DFT results

Within DFT (r2SCAN), substitutional Cl on Al sites at the Σ3 (112)[1-10] STGB in CsCl-structured NiAl (2.49 solute atoms per nm²) is found to have a shortest Cl-Ni distance of 2.31 Å, a shortest Cl-Al distance of 2.48 Å, a Bader charge of the Cl solute of -0.83 e and an expansion normal to the boundary, relative to the clean one of 0.09 Å.